Calculated properties

crystal & symmetry & system & method & remark & result \\
\hline
Ti4AuC2Sb & P-6m2 & - & r2SCAN+SOC & - & density of states N(E) averaged over approximately E$_F$ ± 0.2 eV 0.551 states/eV per atom \\
ZnIn2Se4 & P-42m & - & PBEsol & - & bulk modulus B 39 GPa \\
La$_2$Rh$_2$Ga(110) surface & Cmce & film thickness 5.1 Å & r2SCAN+SOC & doubtful: it includes the strain energy of another functional's geometry & surface energy 1.07 J/m² \\
Ag$_2$IrF$_6$ & P$\bar{3}$1m & substitutional Hg on the Ag site (Hg$_{Ag}$), 1 of 6 replaced & r2SCAN & - & a 5.561 Å; c-axis length 4.861 Å; mean dopant–neighbour distance over the 6 closest atoms 2.340 Å; lattice volume change on a per-atom basis -1.589 % \\
Sc$_4$InGaON$_5$ & P1 & pair in the close arrangement & MACE-MPA-0 (machine-learned potential) & - & defect–defect interaction energy (negative if attractive) 0.397 eV \\
Sr$_3$HfFe$_2$O$_9$ & P$\bar{3}$m1 & substitutional Mn on the Fe site (Mn$_{Fe}$), 1 of 6 replaced & HSEsol & doubtful: the cells may differ in a second way, such as a distortion that only some of them made, so their differences needn't come from the stated change & theoretical energy separation between the highest filled and lowest empty states 0.757 eV; maximum local spin moment 3.869 Bohr magnetons \\
perovskite LaNiO$_3$ & R$\bar{3}$c & substitutional vanadium on the Ni site, 1 of 8 replaced & r2SCAN+rVV10 & - & DOS spin polarization near E$_F$ 88.56 %; total magnetization of the cell 9 Bohr magnetons; maximum local spin moment 1.379 Bohr magnetons \\
Nb$_6$CrGa$_2$ & P31m & substitutional Cd on the Ga site (Cd$_{Ga}$), 1 of 6 replaced & OFR2 & - & density of states N(E) averaged over approximately E$_F$ ± 0.4 eV 0.891 states/eV per atom \\
PdPt$_7$Zn$_3$ & Cm & - & PET-OMAD-S (machine-learned potential) & - & bulk modulus B 209 GPa \\
La$_6$GeAs$_3$S$_2$ & P$\bar{1}$ & neutral interstitial S (S$_{i}$), 36-atom cell, chemical potentials of the pure elements & HSE06 & doubtful: it includes the strain energy of another functional's geometry & ΔE$_f$ -0.50 eV \\
Ag$_2$H$_2$F$_5$(010) surface & Immm & film thickness 7.2 Å & HSE06 & - & theoretical band gap 0.00 eV \\
Cu$_{10}$Zn$_8$InSn & I4/mmm & - & r2SCAN+D3(BJ) & doubtful: the cell and its end members may not have kept one structure & mixing energy relative to Cu$_5$Zn$_4$In and Cu$_5$Zn$_4$Sn in the P4/mmm structure -1.908 meV/atom \\
ReOCl$_4$ & I4 & substitutional P on the O site (P$_{O}$), 1 of 5 replaced & HSE06 & - & theoretical largest energy gap near the Fermi level 1.809 eV; theoretical energy separation between the highest filled and lowest empty states 1.809 eV; total magnetization of the cell 4 Bohr magnetons; maximum local spin moment 0.403 Bohr magnetons \\
FePtNi$_2$ & Pm & - & r2SCAN & - & theoretical band gap 0.00 eV \\
BaPdAg$_2$ & R$\bar{3}$m & - & LDA & - & density of states N(E) averaged over approximately E$_F$ ± 0.2 eV 0.402 states/eV per atom; average Fermi velocity 6.404 10⁵ m/s \\
CaLa2O4 & Fd-3m & neutral Ca vacancy, 28-atom cell & r2SCAN50 & - & theoretical energy separation between the highest filled and lowest empty states 3.854 eV; total magnetization of the cell 2 Bohr magnetons; maximum local spin moment 0.861 Bohr magnetons \\
Sc$_2$Ir$_2$O$_7$ & Fd$\bar{3}$m & substitutional Cr on the Ir site (Cr$_{Ir}$), 1 of 8 replaced & r2SCAN & - & a 9.839 Å; mean dopant–neighbour distance over the 6 closest atoms 1.947 Å; lattice volume change on a per-atom basis -0.389 % \\
BaSr8Ca4 & I4/m & - & SevenNet-l3i5 (machine-learned potential) & - & min. optical phonon freq. at Γ (imag. as negative) 33.39 cm⁻¹ \\
Nb$_5$Te$_4$(101) surface & I4/m & film thickness 10.3 Å & PBEsol & - & density of states N(E) averaged over approximately E$_F$ ± 0.2 eV 0.695 states/eV per atom \\
V$_2$CS & R$\bar{3}$m & - & LDA & - & density of states N(E) averaged over approximately E$_F$ ± 0.2 eV 0.592 states/eV per atom; average Fermi velocity 3.118 10⁵ m/s \\
Cd3HgS4 & Amm2 & - & TM & - & mixing energy relative to HgS and CdS in the P42/mnm structure 2.707 meV/atom \\
La$_2$Pd$_3$Zn$_6$ & P31m & neutral La-site vacancy (V$_{La}$), 33-atom cell, chemical potentials of the pure elements & HSE06 & doubtful: it includes the strain energy of another functional's geometry & ΔE$_f$ 3.45 eV \\
NaLi$_2$CoF$_6$ & R3 & - & PBEsol+U & - & theoretical energy separation between the highest filled and lowest empty states 0.000 eV \\
Fe$_4$Rh$_4$Ni$_5$ & P$\bar{1}$ & neutral Ni antisite on the Rh site (Ni$_{Rh}$), calculated in a cell of 26 atoms & PBEsol & - & density of states N(E) averaged over approximately E$_F$ ± 0.4 eV 1.130 states/eV per atom; DOS spin polarization near E$_F$ -20.93 %; total magnetization of the cell 32.96 Bohr magnetons; maximum local spin moment 2.858 Bohr magnetons \\
Co$_2$Pd$_2$Ni & I4mm & - & MACE-MPA-0 (machine-learned potential) & - & stiffness matrix element C44 108.4 GPa; ν$_H$ 0.320; longitudinal sound velocity v$_l$ (polycrystalline) 5.313 km/s; transverse sound velocity v$_t$ of the polycrystalline aggregate 2.735 km/s; Θ$_D$ (elastic) 389.2 K \\
Rb2CaZn2S4 & C2/m & (010) surface, 7.9 Å film & N12-SX & - & E$_{vac}$ − E$_{CBM}$ 2.24 eV \\
CaMg$_2$S$_3$ & P$\bar{3}$m1 & neutral Ca-site vacancy (V$_{Ca}$), calculated in a cell of 24 atoms & PBEsol & doubtful: the moment doesn't fit the electron count, so bands are partly filled on this k-mesh & total magnetization of the cell 1.288 Bohr magnetons; maximum local spin moment 0.130 Bohr magnetons \\
MgCd2ZnO4 & C2/m & - & MACE-MPA-0 (machine-learned potential) & without LO-TO splitting & highest Γ-point phonon frequency 468 cm⁻¹ \\
BaSr$_4$Ca$_4$ & I4/mmm & neutral interstitial N (N$_{i}$), calculated in a cell of 27 atoms & MS-B86bl & - & density of states N(E) averaged over approximately E$_F$ ± 0.4 eV 1.083 states/eV per atom \\
Cs4RuO4 & I4/m & (001) surface, 11.8 Å film & PBEsol & not the ground state & net spin moment 0.22 Bohr magnetons per atom \\
Pb$_3$SeTe$_2$(010) surface & Pmmn & film thickness 6.4 Å & HSE12 & - & E$_{vac}$ − E$_{VBM}$ 4.84 eV \\
Co$_2$NiCu$_5$ & Pmm2 & neutral Cu antisite on the Co site (Cu$_{Co}$) (site 2 of 2), 32-atom cell, chemical potentials of the pure elements & PET-OMat-S (machine-learned potential) & - & ΔE$_f$ -0.03 eV \\